missing gallium atom with 2 added H near the interface of amorphous HfO2 on amorphous InGa3Zn2O8, 3.0 Å from interface 1 on the amorphous InGa3Zn2O8 side / r²SCAN (remark: one site in one model; a metastable level in HSE06; the glass itself may hold the carrier; includes a wider rearrangement of the stack; the same calculation in HSE06 missed its lab check) / E(0/-1) − EV, with EV of amorphous InGa3Zn2O8 0.41 eV
O vacancy with added H near the amorphous Al2O3/amorphous InGa3Zn2O8 interface, 0.8 Å from interface 2 on the amorphous InGa3Zn2O8 side / HISS (remark: one site in one model; one charge is only metastable; the glass itself may hold the carrier; the passivant doesn't stay bonded at the defect; includes a wider rearrangement of the stack; the same calculation in HSE06 missed its lab check) / E(+3/+1) − EV, with EV of amorphous InGa3Zn2O8 3.97 eV